Simulation summary

Compound, Space group, System, Functional, Result
Ca7Ge3N2, C2/m, temperature: 300, DFT (r2SCAN), "proportion of heat-carrying phonon scattering due to four-phonon interactions in an r2SCAN BTE calculation at 300 K 9.7 %; MFP below which phonons contribute 50% of κ_lat at 300 K (r²SCAN, BTE) 6.4 nm"
Pb2PtO6, "Pnnm, no. 58", temperature: 300, DFT (r2SCAN), "proportion of heat-carrying phonon scattering due to four-phonon interactions in an r2SCAN BTE calculation at 300 K 8.0 %; MFP below which phonons contribute 50% of κ_lat at 300 K (r²SCAN, BTE) 28.1 nm"
InV2O5, "C2/c, no. 15", "temperature: 300, grain: 50", DFT (r2SCAN), "proportion of heat-carrying phonon scattering due to four-phonon interactions in an r2SCAN BTE calculation at 300 K 4.0 %; MFP below which phonons contribute 50% of κ_lat at 300 K (r²SCAN, BTE) 37.9 nm; fraction of bulk lattice thermal conductivity retained at a grain size of 50 nm at 300 K (r2SCAN) 60 %"
luzonite (Cu3AsS4), -, temperature: 300, r2SCAN+rVV10, "proportion of heat-carrying phonon scattering due to four-phonon interactions in an r2SCAN BTE calculation at 300 K 14.4 %; MFP below which phonons contribute 50% of κ_lat at 300 K (r²SCAN, BTE) 84.0 nm"